DFT results

At the revTPSS level, C15 Fe2Zr in Fd-3m shows a compression modulus of 167 GPa. In the lab, it shows a bulk modulus of 148.2 GPa.
According to B3LYP, cubic La2O3 in Ia-3 has a theoretical bandgap of 5.27 eV. Experiment gives La2O3 (C-form, Ia-3) an optical gap of 5.6 eV (film, onset of strong absorption, UV absorption edge).